Computed values

lanthanum nickel titanium oxide La2NiTi3O10 (I-4m2), +3% biaxial strain in the (110) plane, other dimensions held / GGA-PBEsol / mean distance to the closest neighbouring atom: 1.997 Å / shortest O–X distance (X in the first shell): 1.834 Å / longest O–X distance (X = first-shell neighbor): 1.987 Å
Al4AsP3 (P-43m), +0.75% biaxial strain in the (111) plane / GGA-PBE (remark: without LO-TO splitting) / top zone-centre optical mode: 411 cm^-1
Al2AsSb (P3m1), -3% biaxial strain in the (0001) plane / r²SCAN / frequency of the lowest Γ-point optical mode (negative values denote imaginary frequencies): 36.14 cm^-1
BiSb3SeTe5 (Cm) / rev-vdW-DF2 (remark: doubtful: it relaxed to a cell whose proportions differ from the given one's by over 8%) / theoretical direct gap E_g,dir: 0.024 eV
Cd1 S2 Se1 Zn2 (Imm2), on the lattice of MgZn2S2Se / GGA-PBEsol (remark: doubtful) / relative permittivity ε_r (electronic contribution, averaged over directions): 6.658 / direction-averaged n(0): 2.580
intermetallic CoNiCuAl3 (Pm), -0.75% biaxial strain in the (010) plane / GGA-PBEsol / longest Al–X distance (X = first-shell neighbor): 3.039 Å / out-of-plane strain ε_⊥ for the (010) orientation: 0.993 %
lead tin titanium oxide Pb2SnTiO6 (Pmm2) / WC / theoretical direct gap E_g,dir: 1.807 eV
S5 Se1 Sn2 Ti1 (P3m1), +2.25% uniaxial strain along [0001], other dimensions held / rev-vdW-DF2 (remark: doubtful: the gap is so narrow that the bands may be crossed or inverted) / theoretical direct gap E_g,dir: 0.240 eV